Calculated properties

With r²SCAN, we obtain for tetragonal As1 Li2 Rh1 [P4/nmm] (remark: the magnetic order is undecided) a net magnetization of 0.0 Bohr magnetons per atom.

With HSE, we obtain for LiBO2 [P-4m2] a net magnetization of 0.0 Bohr magnetons per atom.

Calculations on orthorhombic Cu1 K1 Se3 V1 [Cmcm] with r²SCAN yield a net magnetization of 0.2 Bohr magnetons per atom.

With r²SCAN, we obtain for cubic B6 Ni20 Si3 [Fm-3m] a net magnetization of 0.0 Bohr magnetons per atom.